First-principles data

compound; symmetry; case; functional; result
KHoP4O12; #15; at 300 K; DFT-r2SCAN; "κL along a 1.5 W/(m·K); κL,b 1.2 W/(m·K); lattice thermal conductivity along the c axis 1.3 W/(m·K)"
ZnWN2; #186; at 300 K; DFT-r2SCAN; "lattice heat conductivity 26 W/(m·K); lattice contribution to thermal conductivity in the isotopically pure limit 27 W/(m·K); polycrystalline lattice thermal conductivity (100 nm grain size) 16 W/(m·K); thermal diffusivity of the lattice 9.0 mm²/s; isochoric volumetric heat capacity 2.86 MJ/(m³ K); anharmonic phonon line width in % of frequency (heat-capacity-weighted average) 1.2"
YMgScSe4; #74; at 600 K; r²SCAN+rVV10; "κL along a 2.7 W/(m·K); κL,b 2.8 W/(m·K); lattice thermal conductivity along the c axis 2.7 W/(m·K)"
Ni2PtS6; #12; at 300 K; r²SCAN+rVV10; "κL along a 4.8 W/(m·K); κL,b 92 W/(m·K); lattice thermal conductivity along the c axis 38 W/(m·K)"
NaLiNb2O4; #164; at 300 K; DFT-r2SCAN; "κL along a 27 W/(m·K); κL,b 27 W/(m·K); lattice thermal conductivity along the c axis 5.0 W/(m·K)"
MgCdZn2O4; #121; at 300 K; DFT-r2SCAN; "κL along a 15 W/(m·K); κL,b 15 W/(m·K); lattice thermal conductivity along the c axis 12 W/(m·K)"
Mg(VO)2(PO4)2; #14; at 600 K; r²SCAN+U; "κL along a 4.1 W/(m·K); κL,b 2.9 W/(m·K); lattice thermal conductivity along the c axis 2.6 W/(m·K)"
Sr3GeO5; #130; at 600 K; DFT-r2SCAN; "κL along a 1.5 W/(m·K); κL,b 1.5 W/(m·K); lattice thermal conductivity along the c axis 1.4 W/(m·K)"
Y3AuS6; #2; at 600 K; DFT-r2SCAN; "lattice heat conductivity 1.9 W/(m·K); lattice contribution to thermal conductivity in the isotopically pure limit 1.9 W/(m·K); polycrystalline lattice thermal conductivity (100 nm grain size) 1.4 W/(m·K); thermal diffusivity of the lattice 1.1 mm²/s; isochoric volumetric heat capacity 1.75 MJ/(m³ K); anharmonic phonon line width in % of frequency (heat-capacity-weighted average) 4.7"
BaTa2O6; #162; at 600 K; DFT-r2SCAN; "lattice heat conductivity 1.7 W/(m·K); lattice contribution to thermal conductivity in the isotopically pure limit 1.7 W/(m·K); polycrystalline lattice thermal conductivity (100 nm grain size) 1.6 W/(m·K); thermal diffusivity of the lattice 0.70 mm²/s; isochoric volumetric heat capacity 2.45 MJ/(m³ K); anharmonic phonon line width in % of frequency (heat-capacity-weighted average) 6.7"
FeAsO4; P-1; at 600 K; r²SCAN+U; "lattice heat conductivity 4.2 W/(m·K); lattice contribution to thermal conductivity in the isotopically pure limit 4.2 W/(m·K); polycrystalline lattice thermal conductivity (100 nm grain size) 3.2 W/(m·K); thermal diffusivity of the lattice 1.5 mm²/s; isochoric volumetric heat capacity 2.72 MJ/(m³ K); anharmonic phonon line width in % of frequency (heat-capacity-weighted average) 3.9"
K3LiIrO4; #15; at 300 K; DFT-r2SCAN; "lattice heat conductivity 1.5 W/(m·K); lattice contribution to thermal conductivity in the isotopically pure limit 1.6 W/(m·K); polycrystalline lattice thermal conductivity (100 nm grain size) 1.4 W/(m·K); thermal diffusivity of the lattice 0.74 mm²/s; isochoric volumetric heat capacity 2.09 MJ/(m³ K); anharmonic phonon line width in % of frequency (heat-capacity-weighted average) 4.5"
CaUO4; #166; at 300 K; DFT-r2SCAN; "lattice heat conductivity 10 W/(m·K); lattice contribution to thermal conductivity in the isotopically pure limit 10 W/(m·K); polycrystalline lattice thermal conductivity (100 nm grain size) 7.3 W/(m·K); thermal diffusivity of the lattice 3.9 mm²/s; isochoric volumetric heat capacity 2.57 MJ/(m³ K); anharmonic phonon line width in % of frequency (heat-capacity-weighted average) 1.8"
MgP2; #96; at 600 K; DFT-r2SCAN; "lattice heat conductivity 4.9 W/(m·K); lattice contribution to thermal conductivity in the isotopically pure limit 5.0 W/(m·K); polycrystalline lattice thermal conductivity (100 nm grain size) 3.0 W/(m·K); thermal diffusivity of the lattice 2.9 mm²/s; isochoric volumetric heat capacity 1.72 MJ/(m³ K); anharmonic phonon line width in % of frequency (heat-capacity-weighted average) 2.3"
NiCoF4; #65; at 600 K; r²SCAN+U; "κL along a 4.9 W/(m·K); κL,b 4.4 W/(m·K); lattice thermal conductivity along the c axis 8.1 W/(m·K)"
BaLaAgTe3; #63; at 300 K; r²SCAN+rVV10; "lattice heat conductivity 1.1 W/(m·K); lattice contribution to thermal conductivity in the isotopically pure limit 1.1 W/(m·K); polycrystalline lattice thermal conductivity (100 nm grain size) 0.89 W/(m·K); thermal diffusivity of the lattice 0.96 mm²/s; isochoric volumetric heat capacity 1.19 MJ/(m³ K); anharmonic phonon line width in % of frequency (heat-capacity-weighted average) 2.5"